Simulation summary

Sn in #194; PBEsol; density 5.636 g/cm³; mean distance to the nearest neighbour 2.828 Å; lattice constant a 4.622 Å; lattice constant c 15.12 Å; mean distance from the Sn site to its 4 nearest neighbours 2.832 Å [expt.: Sn (white, tetragonal, I41/amd): density 7.31 g/cm³ (298 K)]
CSi2O6 in #21, P = 2 GPa; LDA (remark: doubtful); hole mass (harmonic mean over directions) 2.342 m_e
MgSnO2 in P4mm; r2SCAN+D3(BJ); mean electron mass 1.17 electron masses
Ga2AsI in #156; rev-vdW-DF2 (remark: doubtful: it includes the strain energy of another functional's geometry); energy of formation -0.23 eV per atom
CdIn2Se2Te2 in #5, uniaxial strain ε = -3% along [100]; PBE; hole mass (harmonic mean over directions) 0.162 m_e; energy relative to the unstrained cell 4.776 meV/atom; uniaxial stress, positive in tension -1.479 GPa
CuAu-ordered GaAlN2 in P-4m2, +3% uniaxial strain along [001]; PBE; mean transverse strain -0.974 %
Mn6AlBSb in P-6; PET-OMat-S (machine-learned potential); shear modulus (Hill average) 50.57 GPa; Young's modulus (Hill average) 130.7 GPa; elastic constant C11 166.2 GPa; elastic constant C12 86.34 GPa; elastic constant C13 76.50 GPa; elastic constant C33 137.4 GPa
ordered HgTe0.5S0.5 in #166; vdW-DF-cx (remark: doubtful); mean Fermi velocity 6.856 10⁵ m/s
Sn3Ge2Si9 in #160; r2SCAN (remark: doubtful: it includes the strain energy of another functional's geometry); energy of formation 0.14 eV per atom
SrGeCO in R3m; PBEsol; density 4.286 g/cm³; mean distance to the nearest neighbour 2.090 Å; lattice constant a 3.647 Å; lattice constant c 19.00 Å; mean distance from the Sr site to its 4 nearest neighbours 2.505 Å
InGa3N3Sb in #156, biaxial ε_∥ = -1.6%, (0001) plane; rVV10; density of states within about 0.2 eV of the Fermi level 0.132 states/eV per atom; energy relative to the unstrained cell 7.732 meV/atom; mean in-plane stress, positive in tension -4.687 GPa
ordered In0.5Ga0.5N in #156; PBE; volume 13.8 Å³ per atom